With DFT (PBEsol), we obtain for ZnCaSi₂N₄ (I4̄) a formation enthalpy of -1.1 eV atom⁻¹.
With r2SCAN+D3(BJ), we obtain for Ga₆InP₅As₂ (R3m) (remark: doubtful: it includes the strain energy of another functional's geometry) a formation enthalpy of -0.4 eV atom⁻¹.
Calculations on Pb3Hg2SSe4 (R3m) with HSE06 hybrid DFT yield a formation enthalpy of -0.4 eV atom⁻¹.
Calculations on TaNbTiN3 (Amm2) with PET-OMAD-S (machine-learned potential) yield a formation enthalpy of -1.5 eV atom⁻¹.